According to RPBE on rescaled rev-vdW-DF2 geometries, F_Si in CoSi(100) (Co/Si-terminated, site depth 0.6 Å) (F displaced from the lattice site after relaxation) (remark: the same calculation in rev-vdW-DF2 missed its lab check on pure metals; metastable, as the impurity lies lower away from the site) has a segregation energy ΔE_seg referenced to a like site 4.4 Å beneath the surface (negative values favour this site) of -2.64 eV.